Calculated properties

WC gives the Na-Hg compound NaHg in R-3m, No. 166 a N(E) within ~0.2 eV of EF of 0.430 states/eV per atom and a mean Fermi velocity ⟨vF⟩ of 9.436 10⁵ m/s.
DFT-HSE06 gives AuPd3 in Cmmm (at 6 GPa) (remark: doubtful: it relaxed to a cell whose proportions differ from the given one's by over 8%) a N(E) within ~0.2 eV of EF of 0.914 states/eV per atom and a mean Fermi velocity ⟨vF⟩ of 3.640 10⁵ m/s.